First-principles data

DFT-PBE run on NbWMo2Te8 (P-6m2) (remark: doubtful: it includes the strain energy of another functional's geometry) finished: mixing enthalpy with respect to P6̄m2 WMoTe₄ and P6̄m2 NbMoTe₄ = 1.792 meV per atom